Calculated properties

According to optB88-vdW//rev-vdW-DF2, CH3CHCH2 adsorbed on Rh(211) (remark: the same calculation in rev-vdW-DF2 missed its lab check) has a ΔE_ads (negative for stable adsorption) of -1.64 eV and a formation energy (reference species: CH4(g), H2(g)) of 1.16 eV.
At the r2SCAN+rVV10 level, monoclinic ZrO2 (P21/c) with compensating vacancies on 1.56% of the O sites and 6.25 cat.% Y successively filling adjacent cation planes perpendicular to the b axis of the polar phase (Zr30Y2O63 periodic cell, no epitaxial constraint, relaxed lattice) shows a calculated density of 5.753 g/cc and an effective phonon frequency of the polar modes of 344 cm⁻¹.